β-phase Ga2O3(010) surface after hydroxylation, with areal densities of 5.8 nm⁻² for terminal OH and 5.8 nm⁻² for bridging OH, reaction O-H* + InMe2(dmp) → O-InMe(dmp)* + CH4 (first ligand exchange; dmp = 3-dimethylaminopropyl), 1.37 nm² simulation cell; ωB97M-V//r²SCAN+rVV10 (remark: not checked against measurements); adsorption energy of the reactant before it reacts (negative values mean binding): -1.00 eV; overall reaction energy at the best site found, separated reactants to separated products: -1.68 eV
ZrN (zirconium nitride) (space group Fm-3m, No. 225); r2SCAN meta-GGA; bulk elastic modulus: 262 GPa [experiment: bulk modulus 248 GPa]
polar orthorhombic (Pca21) ZrO2 with Se on 6.25% of the anion sites, fully relaxed Zr32O60Se4 supercell, single-domain, x_1 along the long axis and x_3 along P, with P referenced to fluorite; r2SCAN meta-GGA (remark: not checked against measurements); piezoelectric stress coefficient e33: -1.96 C/m²; piezoelectric stress coefficient e31: -1.80 C/m²; piezoelectric stress coefficient e32: -1.39 C/m²; piezoelectric stress coefficient e15: -0.22 C/m²; piezoelectric stress coefficient e24: 0.30 C/m²
In-substituted GaN(0001) (one In at the closest equivalent top-layer position with no bond to the reaction site, surface otherwise H-covered), reaction NH3(g) + CH3* → NH2* + CH4(g) (exchange with a surface group; the molecule's H atom bonds to the surface group's C atom, and the rest of the molecule stays on the surface) at a surface Ga atom, H on 3 of every 4 surface atoms, including a neighbouring Ga, 1.05 nm² slab cell; transition-state theory on HSE06-D3(BJ)//r²SCAN+rVV10 (remark: not checked against measurements); log10 of the reaction rate per free site in s⁻¹ from the gas at 1 Torr and 700 °C: 3.6; log10 of the reaction rate per free site in s⁻¹ from the gas at 1 Torr and 900 °C: 3.3; log10 of the reaction rate per free site in s⁻¹ from the gas at 1 Torr and 1100 °C: 3.1; log10 of the rate constant in s⁻¹ from the adsorbed state at 700 °C: 5.3; log10 of the rate constant in s⁻¹ from the adsorbed state at 900 °C: 6.6; log10 of the rate constant in s⁻¹ from the adsorbed state at 1100 °C: 7.5
rutile TiO2, (110) film clamped to the lattice of IrO2, space group Cmm2, the ideal rutile cell's axes a ≤ b, single domain at 0 K and fixed strain; r²SCAN+rVV10 with PBEsol's Born charges and ε∞ (remark: this method missed its lab check; the cell is polar, so this may be a frozen ferroelectric's response; undoped rutile TiO2 comes out much too soft); secant permittivity along the film normal between ±1 MV/cm: 94.2; out-of-plane induced polarization at 1 MV/cm: 8.25 μC cm⁻²; volumetric energy storage density (ESD) at 1 MV/cm applied across the film thickness: 4.07 J/cm³
Ru (space group P63/mmc), cleavage through a sheet of P on Ru sites in the (0001) plane, 3.95 P per nm² or 1 per 4 primitive cells of the plane, neutral cell, cut between atomic planes 2.13 Å apart; r2SCAN meta-GGA; tensile stress across the cleavage plane when rigidly opened by 2.2 Å: 6.08 GPa
amorphous In-Zn mixed oxide with a molar In-to-Zn ratio of 1:1, O atom (bonded to 4 In; 2.99 Å from the defect) at an O vacancy holding two H (charge 0; as two H on metals; the missing O was bonded to 4 In; nearest metals In at 2.1 Å, In at 2.1 Å, In at 2.3 Å, In at 2.5 Å and In at 3.5 Å); r2SCAN meta-GGA (remark: such values missed their lab check; a learned potential made the glass; includes a lasting rearrangement of the glass); ¹⁷O C_Q: 1.70 MHz; quadrupolar asymmetry parameter η_Q: 0.75
bare NiAl(110) surface, surface Ni atom (bonded to 6 Al and 4 Ni, and to Br of the adsorbate; 0.2 Å below the adsorbate-free surface's top heavy atom; one of 2 alike) beside reacted HBr (split into Br (on Al and Ni) and H (on Ni)), surface coverage 1.08 nm⁻²; RPBE ΔSCF on r²SCAN+rVV10 geometries (remark: its lab check passed, but had no case like this; other products may be lower); binding energy of the Ni 2p3/2 photoemission line (zero at the Fermi level, calibrated using one measured line): 852.52 eV; XPS chemical shift of Ni 2p3/2 from the substrate component: -0.36 eV
macedonite (PbTiO3), Ga incorporated on the Pb sublattice; r²SCAN with HSE06 band edges (remark: the host's gap is unsure; this method missed its lab check); (1+/1-) thermodynamic transition level above the valence band edge: 2.05 eV; (1+/1-) thermodynamic transition level below the conduction band edge: 1.00 eV
amorphous In-Zn mixed oxide with a molar In-to-Zn ratio of 2:1, O atom (bonded to 3 In and 1 Zn; 2.75 Å from the defect) at an O vacancy holding one H (charge -1; as H on metal; the missing O was bonded to 3 In and 1 Zn; nearest metals Zn at 1.8 Å, In at 1.8 Å, In at 2.2 Å, Zn at 2.9 Å and In at 3.2 Å); r2SCAN meta-GGA (remark: not checked against measurements; a learned potential made the glass; it may ionize in a larger cell; metals trap two of the electrons, and in HSE06 such forms are almost never as stable as charge +1; without the cell's charged background, about 0.2 eV higher per unit of positive charge; with the core hole its sign may differ); O 1s binding energy shift in the initial-state approximation, relative to the O mean in the pristine film: 0.00 eV; initial-state O 1s core-level shift (CLS) from the same atom's binding energy in the pristine structure: 0.06 eV
gaseous bis(diethylamino)silane (SiH2(NEt2)2), C atom (bonded to 3 H and C; one of 4 alike), isolated-molecule calculation; RPBE ΔSCF on r²SCAN+rVV10 geometries; binding energy E_b of the carbon 1s level with respect to the vacuum level on a scale anchored to one measured peak: 290.15 eV; E_B(C 1s) − E_B(C 1s of C bonded to 4 H in gas-phase CH4): -0.69 eV
CH2-bridged OSG (SiCOH) with CH2 at 25% of the bridging sites (modeled as Si32C16O48H32), reaction Si-C + NH3 → Si-NH2 + H-C of one molecule with one Si-C bond, attack at the Si of one SiO2C2 unit, 1.87 Å bond taken as typical, leaving C attached to 2 H and 2 Si at 108°, 108° and 120° to this bond; rev-vdW-DF2 on r²SCAN+rVV10 geometries (remark: the same calculation in r2SCAN+rVV10 missed its lab check on reaction energies; the glass is a bond-switching model); energy of the product minus that of the free molecule plus the empty glass: 0.30 eV